a-SiO2 surface at a coverage of 4.1 F nm⁻², etch step (*O)2SiF2 + CH3F(g) → (*O)SiF3 + *OCH3 (CH3F breaking the Si-O back bond), Si center, neighbors before reaction F (1.56 Å), F (1.58 Å), O (1.60 Å) and O (1.61 Å), scission of the 1.61 Å bond, 1.45 nm² cell / rev-vdW-DF2//r²SCAN+rVV10 (remark: r2SCAN+rVV10 missed its lab check on barriers; one patch of a glass that a learned potential made; one site of one small amorphous model; the surface is metastable, as it has a lower form) / activation barrier (from the adsorbed state): 2.29 eV / transition-state energy (relative to the separated reactants): 2.00 eV / reverse barrier: 2.23 eV / overall barrier (largest rise from any state to a later one): 2.29 eV
H-covered Si(100)-(2×1) at 1 ML (one H per dimer atom), reaction Si-H* + SiMe3(NEt2) → Si-SiMe3* + HNEt2 (ligand exchange on a hydrogen-ended surface), surface supercell of 1.18 nm² / ωB97M-V//r²SCAN+rVV10 (remark: not checked against measurements) / activation barrier (from the adsorbed state): 1.35 eV / transition-state energy (relative to the separated reactants): 0.66 eV / reverse barrier (from the adsorbed products): 0.98 eV / overall barrier (largest rise from any state to a later one, desorption included): 1.35 eV